Task: estimate the PBEsol result for As incorporated on the Si sublattice ($\mathrm{As_{Si}}$) in beta-SiC (charge +1).
Answer: As-C bond length (4 nearest C atoms) 1.93 angstrom and spring constant along the As–C axis for each of the 4 nearest C atoms 10.7 eV/Å²